Calculated properties

the samarium silver germanide SmAgGe (space group P-62m) was studied in DFT (PBE), where its formation enthalpy equals -0.66 eV atom⁻¹. Within DFT (PBE), Cr5Si3B (space group P63/mcm) is found to have a shear elastic modulus of 128 GPa and a Young's modulus (Y) of 319 GPa.